MgFeP₄O₁₂ [#15] by r²SCAN+U shifted to the HSE06 gap => refractive index at 589 nm (at 42° from a) 1.62, refractive index at 589 nm (along b) 1.63, refractive index at 589 nm (at 13° from c) 1.65
Cs₃CuCl₅ [#72] by r²SCAN+rVV10 shifted to the HSE06 gap => refractive index at 589 nm (along a) 1.71, refractive index at 589 nm (along b) 1.74, refractive index at 589 nm (along c) 1.78
ZnPdScO4 [C2/c] by r²SCAN shifted to the HSE06 gap => refractive index at 589 nm (along b) 2.57, refractive index at 589 nm (along a) 2.70, refractive index at 589 nm (perpendicular to the ab plane) 3.09
LiH₂SeI [#51] by r²SCAN shifted to the HSE06 gap + spin-orbit coupling => refractive index at 589 nm (along a) 1.86, refractive index at 589 nm (along b) 2.01, refractive index at 589 nm (along c) 2.14
Li2CaCeTe4 [P2/m] by r²SCAN+rVV10 shifted to the HSE06 gap => refractive index at 589 nm (perpendicular to the ab plane) 3.71, refractive index at 589 nm (along b) 3.88, refractive index at 589 nm (along a) 4.03
YAgTeS [R-3m] by r²SCAN+rVV10 shifted to the HSE06 gap => refractive index at 589 nm (across c) 3.11, refractive index at 589 nm (along c) 3.19
Y₂HfSe₅ [#62] by r²SCAN shifted to the HSE06 gap => refractive index at 589 nm (along a) 3.33, refractive index at 589 nm (along b) 3.39, refractive index at 589 nm (along c) 3.31
C₃₀H₂₀Co₂N₆O₈ [#2] by r²SCAN+rVV10 shifted to the HSE06 gap => refractive index at 589 nm (at 40° from c) 1.59, refractive index at 589 nm (at 16° from a) 1.92, refractive index at 589 nm (at 51° from c) 2.09